Relaxed structures from a DFT study of an O vacancy near the interface of amorphous SiO2 on monolayer MoS2

They can include metastable forms and reference structures, such as a clean host or a free molecule. Learned potentials proposed many of the starting structures, and made any amorphous part.

A periodic cell (H8Mo16O85S32Si41), relaxed in r2SCAN+rVV10:
182
Lattice="12.6898 0 0 0 10.9897 0 0 0 22.2049" pbc="T T T"
S 0.814 0.062 1.495
S 3.986 0.067 1.49
S 7.159 0.065 1.491
S 10.335 0.058 1.489
S 2.402 2.822 1.488
S 5.582 2.815 1.489
S 8.753 2.809 1.491
S 11.922 2.814 1.486
S 0.82 5.57 1.497
S 3.99 5.56 1.499
S 7.166 5.554 1.498
S 10.341 5.56 1.499
S 2.417 8.308 1.536
S 5.579 8.307 1.498
S 8.754 8.313 1.499
S 11.912 8.302 1.51
Mo 0.819 1.898 3.044
Mo 3.992 1.903 3.04
Mo 7.166 1.896 3.048
Mo 10.337 1.893 3.046
Mo 11.924 4.647 3.047
Mo 7.172 7.39 3.048
Mo 8.743 10.135 3.048
Mo 2.404 4.647 3.057
Mo 5.578 4.641 3.052
Mo 8.756 4.638 3.051
Mo 0.813 7.392 3.066
Mo 4 7.385 3.062
Mo 10.331 7.389 3.06
Mo 5.573 10.146 3.05
Mo 11.919 10.137 3.056
Mo 2.404 10.153 3.06
S 0.813 0.074 4.614
S 3.989 0.087 4.6
S 7.159 0.068 4.609
S 10.32 0.056 4.591
S 2.405 2.81 4.604
S 5.578 2.81 4.605
S 8.755 2.805 4.609
S 11.926 2.82 4.586
S 0.813 5.557 4.617
S 3.995 5.553 4.615
S 7.169 5.556 4.606
S 10.335 5.553 4.609
S 2.408 8.314 4.618
S 5.59 8.306 4.599
S 8.743 8.307 4.613
S 11.915 8.308 4.622
H 4.709 8.88 6.796
O 11.231 1.323 7.059
H 11.867 6.691 7.326
O 4.553 9.686 7.3
H 10.739 0.575 7.415
O 10.99 3.928 7.655
H 10.222 8.346 7.736
O 11.054 6.609 7.836
O 9.671 9.146 7.771
O 0.666 2.706 7.917
Si 11.723 2.528 8.012
O 7.141 9.772 7.998
Si 5.61 10.044 8.466
Si 10.848 5.206 8.654
Si 8.386 9.051 8.751
O 5.336 0.595 8.865
O 3.116 2.044 8.899
O 8.055 7.52 9.145
Si 1.555 2.245 9.208
O 9.356 5.253 9.261
O 5.492 3.118 9.47
O 6.661 5.358 9.515
Si 4.573 1.806 9.592
O 11.376 2.163 9.571
O 0.895 0.819 9.704
O 12.005 5.026 9.766
Si 8.07 6.072 9.829
O 5.412 9.1 9.761
O 8.646 9.842 10.136
O 4.098 5.19 10.229
Si 5.547 4.497 10.306
Si 12.112 0.974 10.399
O 1.317 3.353 10.387
O 1.648 5.955 10.432
O 11.138 10.671 10.392
Si 0.59 4.767 10.715
O 3.546 7.658 10.864
O 9.127 1.236 11.142
Si 3.115 6.139 11.075
Si 4.487 8.924 11.059
Si 9.647 10.68 11.054
O 4.402 1.609 11.193
O 3.505 10.194 11.252
O 8.141 6.047 11.45
O 12.418 1.377 11.935
O 5.828 4.352 11.905
O 10.597 5.963 11.986
Si 3.736 0.517 12.178
O 9.192 3.659 12.223
O 0.188 4.9 12.296
O 5.477 8.781 12.339
Si 8.629 2.149 12.387
O 7.007 2.161 12.417
Si 9.191 5.282 12.402
O 0.835 9.998 12.489
O 9.658 10.072 12.562
O 2.334 1.128 12.695
O 3.102 5.792 12.668
O 12.609 7.549 12.663
Si 0.813 0.601 12.847
Si 11.936 6.097 12.878
Si 6.097 3.308 13.106
O 4.713 0.055 13.387
Si 0.768 8.682 13.429
Si 5.744 9.8 13.577
O 7.255 10.348 13.603
O 9.065 1.336 13.736
O 2.25 8.071 13.714
O 4.758 2.744 13.829
Si 8.818 10.712 13.812
O 8.957 5.62 13.956
Si 2.781 6.569 14.054
O 6.96 3.963 14.327
O 0.303 0.803 14.355
O 11.492 6.036 14.436
O 0.12 9.185 14.844
O 1.612 5.82 14.919
O 4.157 6.674 14.917
O 5.463 9.008 14.944
Si 10.005 6.098 15.088
O 9.341 10.136 15.207
O 2.85 3.661 15.319
Si 4.214 2.839 15.363
Si 0.403 10.649 15.495
O 9.428 7.531 15.554
Si 4.793 7.842 15.839
Si 6.891 3.803 15.944
O 3.913 1.395 16.019
Si 1.75 4.61 16.003
O 1.907 10.682 16.07
O 5.32 3.596 16.282
O 10.075 5.078 16.34
Si 9.217 8.951 16.294
O 7.715 2.479 16.427
O 0.447 3.688 16.374
O 12.063 0.07 16.625
O 3.61 8.508 16.723
O 7.526 5.047 16.774
O 5.928 7.311 16.882
Si 2.775 0.728 16.955
O 7.782 9.106 17.054
O 10.003 1.468 17.336
O 10.434 9.079 17.319
O 2.284 5.224 17.411
Si 8.982 5.03 17.534
O 1.834 1.847 17.648
Si 8.631 2.193 17.743
Si 0.461 2.747 17.75
Si 11.468 0.99 17.814
Si 6.637 8.344 17.941
O 3.477 10.834 18.105
Si 3.765 9.243 18.162
O 9.049 3.647 18.371
O 9.307 6.278 18.483
O 5.355 9.155 18.564
O 12.604 8.645 18.728
O 7.874 1.252 18.815
Si 11.11 9.281 18.764
H 6.918 1.284 18.885
Si 1.77 5.049 18.946
O 0.668 3.826 18.967
O 11.271 10.896 19.046
O 2.658 8.554 19.124
O 7.423 7.801 19.248
O 1.096 6.427 19.446
Si 1.168 8.043 19.57
Si 8.934 7.336 19.656
O 3.073 4.677 19.834
O 10.075 8.499 19.765
H 2.969 4.558 20.781
O 8.9 6.64 21.11
O 0.891 8.54 21.079
H 8.14 6.097 21.338
H 1.608 8.468 21.721

A periodic cell (H8Mo16O85S32Si41), relaxed in r2SCAN+rVV10:
182
Lattice="12.6898 0 0 0 10.9897 0 0 0 22.2049" pbc="T T T"
S 0.807 0.071 1.493
S 3.978 0.076 1.487
S 7.151 0.074 1.488
S 10.328 0.067 1.488
S 2.394 2.83 1.486
S 5.573 2.825 1.487
S 8.745 2.818 1.488
S 11.915 2.823 1.484
S 0.813 5.578 1.494
S 3.983 5.569 1.496
S 7.158 5.563 1.495
S 10.334 5.569 1.496
S 2.408 8.314 1.533
S 5.57 8.315 1.496
S 8.746 8.323 1.496
S 11.904 8.311 1.508
Mo 0.813 1.907 3.043
Mo 3.984 1.912 3.037
Mo 7.158 1.906 3.045
Mo 10.33 1.902 3.044
Mo 8.748 4.646 3.048
Mo 5.569 4.651 3.05
Mo 11.917 4.657 3.045
Mo 7.165 7.399 3.045
Mo 8.735 10.145 3.046
Mo 5.566 10.154 3.047
Mo 2.398 4.656 3.052
Mo 0.805 7.399 3.064
Mo 3.992 7.392 3.06
Mo 10.323 7.398 3.058
Mo 11.912 10.146 3.054
Mo 2.397 10.16 3.057
S 0.806 0.083 4.612
S 3.982 0.096 4.598
S 7.151 0.077 4.605
S 10.313 0.065 4.589
S 2.398 2.82 4.602
S 5.57 2.819 4.602
S 8.747 2.814 4.606
S 11.919 2.829 4.584
S 0.807 5.565 4.615
S 3.986 5.561 4.613
S 7.161 5.565 4.603
S 10.327 5.561 4.606
S 2.4 8.322 4.615
S 5.582 8.313 4.595
S 8.736 8.316 4.61
S 11.907 8.316 4.62
H 4.751 8.896 6.761
O 11.215 1.341 7.064
H 11.822 6.696 7.281
O 4.558 9.675 7.293
H 10.729 0.589 7.417
O 10.973 3.947 7.655
H 10.217 8.37 7.731
O 11.03 6.627 7.824
O 9.673 9.174 7.778
O 0.65 2.731 7.918
Si 11.707 2.548 8.013
O 7.144 9.807 7.997
Si 5.608 10.064 8.454
Si 10.828 5.228 8.649
Si 8.382 9.075 8.749
O 5.313 0.616 8.833
O 3.102 2.078 8.9
O 8.039 7.542 9.127
Si 1.541 2.276 9.21
O 9.335 5.273 9.257
O 5.488 3.134 9.463
O 6.632 5.388 9.507
Si 4.563 1.825 9.576
O 11.363 2.188 9.575
O 0.886 0.849 9.711
O 11.985 5.058 9.763
Si 8.047 6.096 9.814
O 5.42 9.136 9.763
O 8.642 9.849 10.145
O 4.07 5.182 10.238
Si 5.531 4.512 10.301
Si 12.102 1.002 10.403
O 1.298 3.385 10.388
O 1.631 5.986 10.442
O 11.131 10.696 10.395
Si 0.569 4.798 10.714
O 3.562 7.662 10.846
O 9.111 1.251 11.141
Si 3.103 6.154 11.077
Si 4.488 8.937 11.051
Si 9.64 10.698 11.055
O 4.406 1.611 11.177
O 3.493 10.197 11.25
O 8.116 6.073 11.435
O 12.408 1.403 11.941
O 5.823 4.368 11.899
O 10.57 5.988 11.98
Si 3.732 0.527 12.163
O 9.166 3.682 12.214
O 0.161 4.928 12.295
O 5.472 8.792 12.336
O 6.99 2.172 12.421
Si 8.612 2.168 12.383
Si 9.162 5.305 12.388
O 0.82 10.023 12.482
O 9.659 10.096 12.568
O 2.333 1.148 12.673
O 3.09 5.824 12.674
O 12.582 7.575 12.658
Si 0.814 0.626 12.839
Si 11.905 6.125 12.874
Si 6.076 3.322 13.101
O 4.706 0.069 13.377
Si 0.741 8.709 13.421
Si 5.74 9.818 13.567
O 7.249 10.369 13.592
O 9.055 1.361 13.734
O 2.223 8.1 13.715
O 4.728 2.759 13.81
Si 8.81 10.736 13.81
O 8.917 5.645 13.94
Si 2.757 6.6 14.058
O 6.927 3.972 14.333
O 0.333 0.833 14.356
O 11.452 6.07 14.431
O 0.082 9.215 14.83
O 1.583 5.851 14.916
O 4.13 6.71 14.929
O 5.468 9.029 14.94
Si 9.961 6.122 15.075
O 9.32 10.161 15.211
Si 4.17 2.849 15.338
O 2.819 3.692 15.293
O 9.373 7.552 15.547
Si 0.362 10.673 15.493
Si 4.783 7.878 15.84
Si 6.851 3.803 15.948
O 3.835 1.404 15.977
Si 1.715 4.628 15.988
O 1.835 10.678 16.14
O 5.278 3.583 16.277
O 0.411 3.701 16.344
O 10.026 5.099 16.324
Si 9.2 8.972 16.293
O 7.688 2.488 16.432
O 11.976 0.117 16.572
O 3.611 8.563 16.723
O 7.477 5.052 16.781
O 5.917 7.345 16.888
Si 2.729 0.752 16.961
O 7.776 9.155 17.081
O 10.432 9.076 17.304
O 9.931 1.474 17.36
O 2.244 5.22 17.405
Si 8.941 5.056 17.525
O 1.803 1.885 17.657
Si 0.412 2.771 17.726
Si 11.413 1.013 17.793
Si 8.578 2.237 17.774
Si 6.625 8.373 17.95
O 3.475 10.889 18.107
Si 3.761 9.296 18.163
O 9.03 3.685 18.378
O 9.269 6.316 18.457
O 5.356 9.211 18.561
H 7.156 0.746 18.674
O 12.601 8.672 18.723
Si 11.103 9.293 18.751
O 7.744 1.463 18.919
O 0.61 3.85 18.943
Si 1.723 5.062 18.947
O 11.254 10.91 19.023
O 2.655 8.603 19.121
O 7.403 7.833 19.262
O 1.108 6.466 19.428
Si 1.169 8.078 19.567
Si 8.918 7.357 19.652
O 10.061 8.52 19.752
H 3.336 3.857 19.927
O 2.939 4.729 19.962
O 8.902 6.648 21.097
O 0.884 8.572 21.073
H 8.145 6.109 21.346
H 1.582 8.46 21.732

A periodic cell (H8Mo16O85S32Si41, charge +1, net moment 1 μB), relaxed in r2SCAN+rVV10:
182
Lattice="12.6898 0 0 0 10.9897 0 0 0 22.2049" pbc="T T T"
S 0.916 0.093 1.535
S 4.078 0.1 1.536
S 7.245 0.097 1.53
S 10.429 0.087 1.52
S 5.67 2.848 1.534
S 8.841 2.839 1.527
S 12.019 2.843 1.522
S 2.498 2.853 1.531
S 0.918 5.6 1.533
S 4.085 5.595 1.543
S 7.251 5.582 1.538
S 10.43 5.589 1.53
S 5.666 8.339 1.536
S 8.843 8.339 1.528
S 12.01 8.331 1.543
S 2.513 8.34 1.576
Mo 0.912 1.93 3.082
Mo 4.082 1.935 3.083
Mo 7.257 1.928 3.084
Mo 10.429 1.921 3.075
Mo 2.497 4.679 3.092
Mo 5.667 4.673 3.094
Mo 8.846 4.668 3.083
Mo 12.016 4.678 3.077
Mo 0.906 7.422 3.098
Mo 4.095 7.419 3.105
Mo 7.261 7.422 3.077
Mo 10.422 7.418 3.085
Mo 2.499 10.183 3.103
Mo 5.664 10.174 3.091
Mo 8.834 10.165 3.074
Mo 12.014 10.166 3.083
S 0.902 0.105 4.645
S 4.085 0.116 4.641
S 7.256 0.097 4.638
S 10.415 0.084 4.609
S 2.496 2.844 4.641
S 5.672 2.841 4.643
S 8.85 2.836 4.636
S 12.015 2.85 4.612
S 0.905 5.588 4.646
S 7.262 5.589 4.637
S 10.427 5.585 4.633
S 5.688 8.338 4.638
S 8.836 8.335 4.632
S 12.005 8.338 4.646
S 4.086 5.585 4.654
S 2.499 8.343 4.652
O 11.166 1.395 7.049
H 4.347 8.657 7.216
O 4.493 9.603 7.302
H 10.719 0.634 7.436
O 10.966 3.986 7.65
H 10.167 8.339 7.73
O 9.608 9.135 7.722
H 12.003 6.899 7.77
O 0.631 2.745 7.909
O 11.076 6.671 7.893
Si 11.688 2.583 8.018
O 7.094 9.788 7.959
Si 5.565 10.046 8.443
Si 10.82 5.248 8.675
Si 8.334 9.065 8.725
O 5.278 0.613 8.75
O 3.078 2.073 8.873
O 7.993 7.538 9.126
Si 1.521 2.272 9.202
O 9.308 5.283 9.225
O 5.473 3.115 9.437
Si 4.543 1.808 9.542
O 6.612 5.372 9.498
O 11.342 2.198 9.568
O 0.854 0.844 9.68
O 11.975 5.046 9.78
Si 8.02 6.09 9.814
O 5.401 9.137 9.761
O 8.614 9.864 10.098
O 4.049 5.151 10.221
Si 5.514 4.487 10.29
Si 12.076 0.999 10.389
O 1.283 3.37 10.389
O 1.618 5.97 10.439
O 11.1 10.698 10.36
Si 0.56 4.782 10.732
O 3.563 7.635 10.808
Si 9.61 10.696 11.03
O 9.087 1.249 11.125
O 4.398 1.566 11.135
Si 3.095 6.133 11.068
Si 4.469 8.917 11.053
O 3.462 10.166 11.245
O 8.105 6.058 11.43
O 12.388 1.388 11.925
O 5.806 4.346 11.884
O 10.559 5.967 11.982
Si 3.712 0.506 12.143
O 9.148 3.669 12.212
O 0.153 4.915 12.309
O 5.453 8.773 12.333
O 6.974 2.158 12.424
Si 8.595 2.155 12.38
Si 9.148 5.291 12.392
O 0.799 10.01 12.467
O 9.627 10.077 12.533
O 2.315 1.139 12.639
O 3.089 5.815 12.664
O 12.565 7.561 12.654
Si 0.797 0.613 12.825
Si 11.891 6.112 12.883
Si 6.06 3.311 13.098
O 4.689 0.058 13.356
Si 0.727 8.698 13.411
Si 5.721 9.807 13.562
O 7.232 10.352 13.585
O 9.047 1.337 13.72
O 2.213 8.092 13.694
O 4.71 2.747 13.801
Si 8.796 10.713 13.793
O 8.903 5.634 13.943
Si 2.746 6.594 14.047
O 0.326 0.822 14.343
O 6.904 3.975 14.326
O 11.436 6.058 14.438
O 0.073 9.205 14.821
O 1.567 5.844 14.896
O 4.114 6.704 14.924
O 5.44 9.03 14.937
Si 9.945 6.107 15.082
O 9.319 10.134 15.189
Si 4.152 2.84 15.329
O 2.801 3.682 15.281
Si 0.35 10.664 15.482
O 9.354 7.532 15.561
Si 4.764 7.872 15.835
Si 6.83 3.801 15.941
O 3.821 1.396 15.972
Si 1.696 4.622 15.968
O 1.821 10.67 16.135
O 5.257 3.578 16.27
O 0.393 3.696 16.331
O 10.008 5.084 16.333
Si 9.192 8.962 16.287
O 7.669 2.484 16.416
O 11.962 0.104 16.562
O 3.592 8.549 16.726
O 7.457 5.045 16.785
O 5.905 7.345 16.88
Si 2.713 0.747 16.954
O 7.768 9.157 17.077
O 9.912 1.465 17.339
O 10.423 9.062 17.305
O 2.225 5.222 17.385
Si 8.92 5.039 17.529
O 1.786 1.881 17.648
Si 0.396 2.767 17.711
Si 11.396 1.01 17.774
Si 8.557 2.222 17.757
Si 6.613 8.374 17.939
O 3.455 10.883 18.105
Si 3.748 9.292 18.158
O 9.001 3.665 18.381
O 9.252 6.286 18.484
H 7.13 0.725 18.626
O 5.343 9.21 18.557
O 12.58 8.673 18.772
Si 11.083 9.298 18.753
O 7.72 1.433 18.893
O 0.594 3.849 18.929
Si 1.708 5.06 18.924
O 11.233 10.915 19.014
O 2.646 8.6 19.129
O 7.389 7.83 19.254
O 1.09 6.455 19.43
Si 8.902 7.359 19.646
Si 1.165 8.066 19.573
H 3.446 3.932 19.753
O 10.036 8.528 19.758
O 2.934 4.725 19.933
O 8.877 6.671 21.114
O 0.936 8.527 21.112
H 8.22 5.983 21.249
H 1.717 8.503 21.674

A periodic cell (H8Mo16O85S32Si41, charge +2), relaxed in HSE06+D3(BJ):
182
Lattice="12.6898 0 0 0 10.9897 0 0 0 22.2049" pbc="T T T"
S 0.71 0.162 1.5
S 3.885 0.166 1.494
S 7.059 0.163 1.493
S 10.235 0.158 1.498
S 2.299 2.91 1.498
S 5.477 2.902 1.493
S 8.653 2.905 1.498
S 11.82 2.91 1.499
S 3.881 5.647 1.487
S 7.066 5.646 1.501
S 10.25 5.648 1.513
S 0.713 5.652 1.506
S 2.299 8.413 1.519
S 5.477 8.406 1.49
S 8.656 8.408 1.494
S 11.816 8.402 1.503
Mo 0.717 1.992 3.034
Mo 3.89 1.994 3.03
Mo 7.064 1.992 3.033
Mo 10.235 1.99 3.035
Mo 2.301 4.738 3.037
Mo 5.473 4.734 3.025
Mo 8.656 4.733 3.037
Mo 11.824 4.74 3.042
Mo 0.711 7.484 3.041
Mo 3.892 7.481 3.023
Mo 7.069 7.487 3.021
Mo 10.232 7.485 3.037
Mo 2.302 10.247 3.037
Mo 5.472 10.239 3.029
Mo 8.642 10.231 3.029
Mo 11.82 10.234 3.041
S 5.481 8.395 4.547
S 0.716 0.165 4.578
S 3.889 0.17 4.57
S 7.057 0.16 4.569
S 10.219 0.151 4.56
S 2.304 2.905 4.573
S 5.476 2.909 4.569
S 8.65 2.903 4.576
S 11.825 2.913 4.56
S 0.717 5.655 4.583
S 3.893 5.654 4.564
S 7.061 5.654 4.561
S 10.232 5.653 4.577
S 2.308 8.405 4.566
S 8.639 8.399 4.566
S 11.816 8.401 4.577
H 4.84 8.827 6.789
O 11.372 1.331 7.102
H 10.566 0.829 7.22
H 11.914 6.673 7.318
O 4.565 9.498 7.418
O 10.999 3.941 7.735
H 10.199 8.179 7.695
O 9.628 8.963 7.673
O 11.111 6.612 7.84
O 0.705 2.768 7.945
O 7.167 9.747 7.98
Si 11.774 2.56 8.052
Si 5.654 10.074 8.45
O 5.341 0.659 8.645
Si 10.87 5.243 8.69
Si 8.422 9.043 8.727
O 3.166 2.17 8.867
Si 1.617 2.345 9.222
O 9.377 5.33 9.291
O 8.047 7.596 9.354
Si 4.618 1.807 9.493
O 5.573 3.1 9.49
O 11.458 2.196 9.62
O 6.669 5.407 9.561
O 1.015 0.923 9.789
O 12.006 5.102 9.837
Si 8.087 6.099 9.901
O 5.543 9.389 9.913
O 8.803 9.982 9.988
Si 5.592 4.478 10.312
O 4.099 5.077 10.329
O 1.366 3.458 10.398
O 1.682 6.048 10.428
Si 12.224 1.043 10.455
O 11.312 10.699 10.455
O 3.756 7.61 10.618
Si 0.628 4.856 10.722
Si 3.172 6.187 11.011
Si 9.787 10.692 11.002
O 4.433 1.441 11.065
Si 4.539 8.919 11.052
O 9.32 1.253 11.206
O 3.425 10.052 11.355
O 8.174 5.957 11.523
O 5.941 4.308 11.896
O 12.495 1.46 12.012
Si 3.76 0.442 12.123
O 10.619 5.951 12.116
O 0.281 4.996 12.328
O 7.139 2.087 12.401
O 9.289 3.619 12.438
O 5.422 8.667 12.403
Si 8.759 2.088 12.461
Si 9.218 5.25 12.503
O 9.707 9.978 12.471
O 3.115 6.047 12.647
O 0.725 10.068 12.628
O 2.409 1.098 12.719
Si 0.869 0.672 12.921
Si 6.195 3.221 13.033
Si 11.957 6.073 12.987
O 12.528 7.584 12.954
O 4.79 0.032 13.317
Si 5.768 9.758 13.547
O 7.304 10.218 13.538
O 4.808 2.636 13.639
Si 0.675 8.789 13.592
Si 8.861 10.556 13.722
O 9.122 1.177 13.787
O 2.197 8.263 13.85
Si 2.822 6.79 14.028
O 8.954 5.666 14.052
O 6.967 3.826 14.342
O 0.478 0.928 14.477
O 11.539 5.786 14.544
O 2.792 3.681 14.835
O 4.169 6.805 14.921
O 1.698 6.009 14.977
O 5.507 9.099 14.999
O 0.036 9.343 15.009
Si 4.119 2.79 15.071
O 9.381 9.826 15.081
Si 10.06 5.864 15.199
Si 0.355 10.806 15.628
Si 1.859 4.616 15.695
O 3.64 1.416 15.754
Si 6.723 3.614 15.922
O 9.701 7.291 15.907
Si 4.838 7.926 15.861
O 5.111 3.55 16.107
O 0.6 3.769 16.345
Si 9.251 8.767 16.261
O 7.332 2.193 16.447
O 9.992 4.747 16.361
O 1.739 10.697 16.443
O 11.944 0.383 16.682
O 7.422 4.756 16.835
O 3.692 8.568 16.817
O 5.955 7.292 16.861
Si 2.828 0.76 16.962
O 7.905 8.951 17.116
O 9.415 0.815 17.272
O 2.603 4.614 17.29
O 10.496 9.29 17.319
Si 8.891 4.626 17.541
Si 10.71 0.001 17.593
Si 8.227 1.818 17.741
Si 1.375 3.349 17.711
O 1.993 1.912 17.798
O 3.818 0.013 17.969
Si 6.692 8.234 17.966
Si 3.938 9.402 18.185
O 8.952 3.177 18.256
O 1.606 6.725 18.49
O 9.208 5.77 18.606
O 5.492 9.14 18.607
Si 2.242 5.318 18.826
O 7.448 1.008 18.883
O 12.66 8.623 18.932
Si 11.115 8.998 18.957
O 1.114 4.126 19.093
O 7.422 7.53 19.209
O 2.72 8.999 19.19
O 11.018 10.624 19.153
H 6.744 1.385 19.407
Si 1.427 8.054 19.422
O 10.073 8.013 19.607
O 3.541 5.261 19.733
Si 8.842 6.912 19.678
H 3.525 5.344 20.692
O 1.325 7.532 20.923
O 8.809 6.385 21.169
H 8.012 6.126 21.644
H 1.698 7.977 21.701

A periodic cell (H8Mo16O85S32Si41, charge +1, net moment 1 μB), relaxed in HSE06+D3(BJ):
182
Lattice="12.6898 0 0 0 10.9897 0 0 0 22.2049" pbc="T T T"
S 0.697 0.085 1.541
S 3.87 0.087 1.534
S 7.046 0.085 1.535
S 10.22 0.08 1.537
S 2.286 2.835 1.534
S 5.464 2.828 1.534
S 8.638 2.826 1.536
S 11.807 2.832 1.535
S 0.703 5.583 1.538
S 3.872 5.571 1.531
S 7.051 5.57 1.539
S 10.23 5.575 1.545
S 5.464 8.328 1.532
S 8.641 8.334 1.538
S 11.796 8.324 1.547
S 2.288 8.331 1.559
Mo 0.705 1.917 3.072
Mo 3.876 1.919 3.068
Mo 7.05 1.915 3.073
Mo 10.221 1.913 3.074
Mo 2.288 4.663 3.075
Mo 5.46 4.658 3.069
Mo 8.641 4.655 3.073
Mo 11.81 4.666 3.073
Mo 0.697 7.409 3.08
Mo 3.879 7.404 3.066
Mo 7.056 7.409 3.063
Mo 10.216 7.408 3.079
Mo 2.288 10.168 3.079
Mo 5.458 10.163 3.07
Mo 8.629 10.155 3.072
Mo 11.804 10.157 3.08
S 0.7 0.09 4.617
S 3.874 0.097 4.608
S 7.043 0.085 4.61
S 10.207 0.076 4.601
S 2.291 2.831 4.611
S 5.462 2.831 4.61
S 8.638 2.826 4.614
S 11.811 2.84 4.593
S 0.701 5.578 4.617
S 3.878 5.576 4.607
S 7.051 5.576 4.603
S 10.218 5.573 4.611
S 2.293 8.327 4.609
S 5.468 8.318 4.587
S 8.626 8.323 4.609
S 11.801 8.325 4.618
H 4.836 8.832 6.785
O 11.145 1.4 7.11
H 11.851 6.695 7.23
O 4.574 9.549 7.368
H 10.847 0.563 7.469
O 10.997 3.979 7.694
H 10.202 8.24 7.695
O 9.665 9.049 7.708
O 11.073 6.647 7.79
O 0.661 2.74 7.899
Si 11.722 2.578 8.038
O 7.172 9.788 7.958
Si 5.652 10.104 8.424
O 5.327 0.682 8.641
Si 10.86 5.278 8.651
Si 8.415 9.078 8.72
O 3.14 2.17 8.834
Si 1.587 2.351 9.181
O 9.374 5.35 9.268
O 8.044 7.606 9.281
Si 4.596 1.839 9.476
O 5.55 3.132 9.455
O 6.675 5.417 9.543
O 11.442 2.246 9.618
O 0.978 0.937 9.76
O 12.008 5.151 9.779
Si 8.085 6.123 9.876
O 5.535 9.378 9.861
O 8.757 9.977 10.017
O 1.344 3.482 10.335
Si 5.582 4.502 10.295
O 4.101 5.123 10.27
Si 12.2 1.082 10.45
O 1.684 6.069 10.367
O 11.258 10.758 10.406
O 3.733 7.646 10.613
Si 0.624 4.889 10.674
Si 3.163 6.208 10.984
Si 4.536 8.949 11.024
Si 9.746 10.734 10.995
O 4.419 1.504 11.053
O 9.229 1.279 11.181
O 3.444 10.105 11.309
O 8.174 6.016 11.497
O 5.915 4.335 11.88
O 12.481 1.477 12.001
Si 3.762 0.485 12.107
O 10.617 5.953 12.082
O 0.273 5.016 12.27
O 7.069 2.122 12.435
Si 8.689 2.125 12.444
O 9.232 3.648 12.375
O 5.445 8.717 12.355
Si 9.208 5.277 12.474
O 9.732 10.034 12.469
O 3.099 6.017 12.599
O 0.725 10.083 12.575
O 2.397 1.123 12.679
Si 0.866 0.68 12.9
O 12.523 7.605 12.883
Si 11.962 6.091 12.952
Si 6.129 3.275 13.061
O 4.808 0.076 13.284
Si 0.697 8.79 13.532
Si 5.787 9.798 13.509
O 7.322 10.268 13.487
O 4.732 2.76 13.695
O 2.217 8.258 13.738
Si 8.871 10.609 13.713
O 9.113 1.232 13.761
O 8.955 5.665 14.028
Si 2.804 6.766 13.99
O 6.947 3.876 14.343
O 0.482 0.921 14.451
O 11.535 5.834 14.504
O 4.201 6.829 14.809
O 1.688 6.037 14.931
O 5.56 9.107 14.943
O 0.073 9.333 14.956
O 9.386 9.885 15.072
Si 4.124 2.837 15.193
O 2.908 3.861 15.201
Si 10.066 5.891 15.17
Si 0.37 10.793 15.599
O 3.624 1.393 15.694
O 9.667 7.32 15.849
Si 4.856 7.925 15.777
Si 6.813 3.568 15.924
Si 1.975 4.875 16.019
O 5.245 3.387 16.231
Si 9.248 8.798 16.229
O 7.56 2.17 16.336
O 10.039 4.791 16.346
O 1.728 10.707 16.444
O 11.907 0.355 16.601
O 0.699 4.034 16.576
O 3.712 8.604 16.699
O 7.489 4.715 16.849
O 5.972 7.288 16.783
Si 2.798 0.817 16.947
O 7.893 8.989 17.062
O 2.695 5.498 17.341
O 10.505 9.252 17.29
O 9.444 0.718 17.496
Si 8.963 4.606 17.538
Si 10.791 10.93 17.634
Si 8.289 1.829 17.742
O 2.02 1.997 17.714
O 3.815 0.024 17.922
Si 0.844 3.109 17.932
Si 6.692 8.229 17.895
Si 3.929 9.404 18.086
O 9.084 3.154 18.233
O 5.495 9.145 18.522
O 9.243 5.727 18.636
O 0.025 8.303 18.642
H 6.378 1.05 18.657
O 7.283 1.281 18.865
Si 2.443 5.295 18.939
Si 11.234 8.849 18.855
O 1.381 4.074 19.127
O 7.46 7.533 19.124
O 2.735 8.933 19.066
O 11.26 10.469 19.125
O 3.879 5.007 19.612
O 1.75 6.591 19.6
Si 8.866 6.918 19.642
O 10.131 7.971 19.568
Si 1.405 8.15 19.565
H 3.932 4.951 20.567
O 0.887 8.747 20.959
O 8.78 6.477 21.167
H 7.983 6.11 21.561
H 1.449 8.715 21.744
